Simulation summary

- Cs2VO(P2O7) [Pnma]: HSE06 maximum absolute site-projected moment within V spheres 0.70 Bohr magnetons
- Na2NiSi4O10 [P-1]: r²SCAN+U nickel site moment 1.71 Bohr magnetons